Calculations on MnFeGe (manganese iron germanide) in Pmmn ((001) biaxial strain, ε = +0.8%) with HSE06 hybrid DFT yield a magnetic moment per atom of 2.0 μB/atom.
With r2SCAN meta-GGA, we obtain for intermetallic TiMnCo4 in F-43m (remark: doubtful) a magnetic moment per atom of 1.5 μB/atom.
With optB88-vdW, we obtain for VTi2NbO8 (vanadium titanium niobium oxide) in Cmm2 (cell parameters taken from VHf2NbO8) a magnetic moment per atom of 0.2 μB/atom.
Calculations on MgMnSe2 (magnesium manganese selenide) in P4/mmm (under 10 GPa) with HSE06 hybrid DFT (remark: not the ground state) yield a magnetic moment per atom of 1.2 μB/atom.
With PBEsol+SOC, we obtain for intermetallic UNi5Al2 in I4/mmm a magnetic moment per atom of 0.1 μB/atom.
Calculations on NiNa2Mn2O6 (nickel sodium manganese oxide) in R3 with r2SCAN meta-GGA yield a magnetic moment per atom of 0.2 μB/atom.
With DFT (PBEsol), we obtain for Fe2NiZnC in P4/mmm (spins 120° spiral) a magnetic moment per atom of 0.0 μB/atom.
Calculations on intermetallic MgZrCoIn in F-43m (cell parameters taken from MgZrIrIn) with optB86b-vdW (remark: doubtful) yield a magnetic moment per atom of 0.0 μB/atom.